Simulation summary

formula	symmetry	system	method	remark	result	experiment
FeNiO<sub>2</sub>	C2/m	under uniaxial strain of -0.75% in the [010] direction	PBEsol	-	lattice constant a 5.358 Å; lattice constant b 2.820 Å; lattice constant c 5.002 Å; density 6.721 g/cm³; mean distance to the nearest neighbour 2.065 Å; shortest distance from Ni to its first shell of neighbours 2.083 Å	-
W3Mo4	Fmmm	-	PBE	-	lattice constant a 3.173 Å; lattice constant b 4.489 Å; lattice constant c 31.39 Å; density 13.89 g/cm³; mean distance to the nearest neighbour 2.741 Å; shortest distance from W to its first shell of neighbours 2.748 Å	-
Ba2Sb2O5	P21/c	-	r²SCAN	-	lattice constant a 7.210 Å; lattice constant b 7.576 Å; lattice constant c 5.920 Å; density 6.176 g/cm³; mean distance to the nearest neighbour 2.127 Å; β of the conventional cell 95.93 °	-
ScGaO<sub>3</sub>	R32	-	PBE	-	lattice constant a 5.200 Å; lattice constant c 14.09 Å; density 4.911 g/cm³; mean distance to the nearest neighbour 2.012 Å; shortest distance from O to its first shell of neighbours 1.984 Å; longest distance from O to its first shell of neighbours 2.219 Å	-
CuInAl	Amm2	-	PBE	-	lattice constant a 9.047 Å; lattice constant b 5.140 Å; lattice constant c 9.111 Å; density 6.439 g/cm³; mean distance to the nearest neighbour 2.665 Å; shortest distance from Cu to its first shell of neighbours 2.568 Å	-
Ta<sub>2</sub>CrV<sub>2</sub>N<sub>5</sub>	P3m1	-	PBEsol	-	lattice constant a 2.815 Å; lattice constant c 13.51 Å; density 10.49 g/cm³; mean distance to the nearest neighbour 2.088 Å; shortest distance from N to its first shell of neighbours 2.049 Å; longest distance from N to its first shell of neighbours 2.188 Å	-
ordered InP<sub>0.5</sub>As<sub>0.5</sub>	R3m	(11-20)-plane biaxial strain: +1.2%	PBE	-	lattice constant a 4.324 Å; lattice constant c 21.30 Å; density 4.893 g/cm³; mean distance to the nearest neighbour 2.621 Å; shortest distance from In to its first shell of neighbours 2.604 Å; longest distance from In to its first shell of neighbours 2.698 Å	-
Pd<sub>5</sub>GaAs	P4/mmm	-	PBEsol	-	lattice constant a 3.933 Å; lattice constant c 6.837 Å; density 10.63 g/cm³; mean distance to the nearest neighbour 2.554 Å; shortest distance from Ga to its first shell of neighbours 2.739 Å; longest distance from Ga to its first shell of neighbours 2.781 Å	a = 3.949, c = 6.876 Å (tetragonal)
YScAlN<sub>3</sub>	Imm2	-	r²SCAN	-	lattice constant a 3.152 Å; lattice constant b 4.659 Å; lattice constant c 9.499 Å; density 4.830 g/cm³; mean distance to the nearest neighbour 2.157 Å	-
Cs<sub>2</sub>HgS<sub>2</sub>	Pbam	(010)-plane biaxial strain: -1.2%	PBEsol	-	lattice constant a 7.823 Å; lattice constant b 10.22 Å; lattice constant c 4.469 Å; density 4.932 g/cm³; mean distance to the nearest neighbour 2.801 Å; shortest distance from Cs to its first shell of neighbours 3.540 Å	-
GeBi<sub>2</sub>S<sub>2</sub>Te<sub>2</sub>	Imm2	1.5 GPa	PBE	-	lattice constant a 5.722 Å; lattice constant b 6.097 Å; lattice constant c 11.88 Å; density 6.491 g/cm³; mean distance to the nearest neighbour 2.677 Å; shortest distance from S to its first shell of neighbours 2.312 Å	-
In4N3Cl3	Cm	+1% biaxial strain in the (001) plane	PBEsol	-	lattice constant a 14.54 Å; lattice constant b 3.820 Å; lattice constant c 7.727 Å; density 4.862 g/cm³; mean distance to the nearest neighbour 2.221 Å; shortest distance from Cl to its first shell of neighbours 2.433 Å	-
Cd3S2Se	P3m1	-	PBE	-	lattice constant a 4.256 Å; lattice constant c 10.44 Å; density 4.871 g/cm³; mean distance to the nearest neighbour 2.586 Å	-
SeO<sub>2</sub>	Pmc2<sub>1</sub>	(001)-plane biaxial strain: +2%	PBE+D3(BJ)	-	lattice constant a 5.256 Å; lattice constant b 4.641 Å; lattice constant c 7.386 Å; density 4.090 g/cm³; mean distance to the nearest neighbour 1.705 Å; shortest distance from Se to its first shell of neighbours 1.636 Å	unstrained SeO2 (selenolite, P42/mbc): density = 4.16 g/cm³ (calculated from X-ray cell)
TiSiO<sub>4</sub>	P2	-	PBEsol	-	lattice constant a 5.824 Å; lattice constant b 5.331 Å; lattice constant c 9.243 Å; density 2.429 g/cm³; mean distance to the nearest neighbour 1.676 Å; β of the conventional cell 90.03 °	-
In<sub>2</sub>AlAsSb<sub>2</sub>	Imm2	(001)-plane biaxial strain: -1.5%	PBE	-	lattice constant a 4.404 Å; lattice constant b 4.444 Å; lattice constant c 19.24 Å; density 5.071 g/cm³; mean distance to the nearest neighbour 2.691 Å; shortest distance from As to its first shell of neighbours 2.560 Å	-
NaLiNb<sub>2</sub>O<sub>6</sub>	R3	-	PBE	-	lattice constant a 5.393 Å; lattice constant c 14.00 Å; density 4.402 g/cm³; mean distance to the nearest neighbour 1.960 Å; shortest distance from O to its first shell of neighbours 1.885 Å; longest distance from O to its first shell of neighbours 1.886 Å	-
Nb4CN3	Cmmm	-	r²SCAN	-	lattice constant a 6.279 Å; lattice constant b 8.869 Å; lattice constant c 3.135 Å; density 8.097 g/cm³; mean distance to the nearest neighbour 2.182 Å; shortest distance from Nb to its first shell of neighbours 2.138 Å	-
Co<sub>2</sub>NiAs<sub>3</sub>	P6<sub>3</sub>/mcm	-	PBE	-	lattice constant a 6.220 Å; lattice constant c 5.013 Å	-
InGa<sub>3</sub>Al<sub>2</sub>N<sub>6</sub>	Cm	-	PBEsol	-	lattice constant a 11.82 Å; lattice constant b 3.209 Å; lattice constant c 7.655 Å; density 5.470 g/cm³; mean distance to the nearest neighbour 1.932 Å; β of the conventional cell 105.1 °	-
Hf<sub>2</sub>TiCN<sub>2</sub>	Imm2	(001)-plane biaxial strain: +0.75%	r²SCAN	-	lattice constant a 3.185 Å; lattice constant b 4.523 Å; lattice constant c 9.438 Å; density 10.87 g/cm³; mean distance to the nearest neighbour 2.216 Å; shortest distance from N to its first shell of neighbours 2.220 Å	-
wurtzite InN	P63mc	-	r²SCAN	-	lattice constant a 3.548 Å; lattice constant c 5.723 Å; density 6.860 g/cm³; mean distance to the nearest neighbour 2.161 Å; shortest distance from In to another atom 2.161 Å	a = 3.545, c = 5.703 Å (wurtzite, 298 K), density = 6.81 g/cm³ (298 K)
ScTaMn<sub>4</sub>	P-6m2	(0001)-plane biaxial strain: +2.4%	PBEsol	-	lattice constant a 4.887 Å; lattice constant c 7.681 Å; density 9.318 g/cm³; mean distance to the nearest neighbour 2.503 Å; shortest distance from Sc to its first shell of neighbours 2.767 Å; longest distance from Sc to its first shell of neighbours 2.977 Å	-
Zr<sub>2</sub>PbO<sub>3</sub>	P-6m2	-	PBEsol	-	lattice constant a 3.135 Å; lattice constant c 10.11 Å; density 8.444 g/cm³; mean distance to the nearest neighbour 2.327 Å	-
Hf<sub>2</sub>TiSe<sub>4</sub>Te<sub>2</sub>	P3m1	-	r2SCAN+D3(BJ)	-	lattice constant a 3.752 Å; lattice constant c 19.11 Å; density 6.958 g/cm³; mean distance to the nearest neighbour 2.671 Å; shortest distance from Ti to its first shell of neighbours 2.551 Å; longest distance from Ti to its first shell of neighbours 2.804 Å	-
TaVN2	P4/mmm	-	PBEsol	-	lattice constant a 3.014 Å; lattice constant c 4.250 Å; density 11.18 g/cm³; mean distance to the nearest neighbour 2.125 Å; shortest distance from Ta to its first shell of neighbours 2.125 Å; longest distance from Ta to its first shell of neighbours 2.131 Å	-
MnGeO<sub>3</sub>	R3c	5 GPa	r²SCAN	not the ground state	lattice constant a 5.110 Å; lattice constant c 12.84 Å; density 6.023 g/cm³; mean distance to the nearest neighbour 1.908 Å; shortest distance from Ge to its first shell of neighbours 1.868 Å; longest distance from Ge to its first shell of neighbours 1.931 Å	MnGeO3 (orthopyroxene (enstatite type), Pbca) at ambient pressure: density = 4.777 g/cm³ (X-ray lattice constants)
TaV2W3	Cmmm	-	LDA	-	lattice constant a 3.101 Å; lattice constant b 4.449 Å; lattice constant c 12.88 Å; density 15.59 g/cm³; mean distance to the nearest neighbour 2.606 Å	-
ordered Ge<sub>0.875</sub>Si<sub>0.125</sub>	P3m1	-	PBEsol	-	lattice constant a 3.990 Å; lattice constant c 13.08 Å; density 4.941 g/cm³; mean distance to the nearest neighbour 2.435 Å; shortest distance from Si to its first shell of neighbours 2.400 Å; longest distance from Si to its first shell of neighbours 2.430 Å	-
MnHg<sub>2</sub>Ga<sub>2</sub>	Fmmm	(001)-plane biaxial strain: -3.6%	PBEsol	not the ground state	lattice constant a 5.689 Å; lattice constant b 7.280 Å; lattice constant c 9.072 Å; density 10.53 g/cm³; mean distance to the nearest neighbour 2.457 Å; shortest distance from Hg to its first shell of neighbours 2.677 Å	-
BaSrZrSnO6	F-43m	-	PBEsol	-	lattice constant a 8.242 Å; density 6.298 g/cm³; mean distance to the nearest neighbour 2.226 Å; shortest distance from Zr to its first shell of neighbours 2.068 Å; longest distance from Zr to its first shell of neighbours 2.068 Å	-
TaSbO<sub>5</sub>	I4mm	12 GPa	PBEsol	-	lattice constant a 5.267 Å; lattice constant c 8.520 Å; density 5.378 g/cm³; mean distance to the nearest neighbour 1.855 Å; shortest distance from Ta to its first shell of neighbours 1.794 Å; longest distance from Ta to its first shell of neighbours 1.891 Å	-